Computed values

MgNiN in P42/mmc; GGA-PBEsol; mean density of states in a window of roughly ±0.4 eV centred on EF: 0.612 states/eV per atom
Ni2AuCu8, (001)-oriented slab, ~11 Å thick, indexed on the ordered crystal's axes; BLYP; work function φ: 4.23 eV